Calculated properties

| Crystal | Symmetry | Method | Mean electron effective mass [electron masses] |
|---|---|---|---|
| C<sub>26</sub>H<sub>34</sub>Br<sub>2</sub>N<sub>2</sub> | P-1, no. 2 | r2SCAN+rVV10 | 3.80 |
| Mn3V(PO4)4 | Pm | r2SCAN+U | 2.50 |
| Cs<sub>5</sub>AgPoO<sub>2</sub> | P4/mmm, no. 123 | r2SCAN+rVV10 | 0.64 |
| silver metaborate | I-42d, no. 122 | r2SCAN | 0.49 |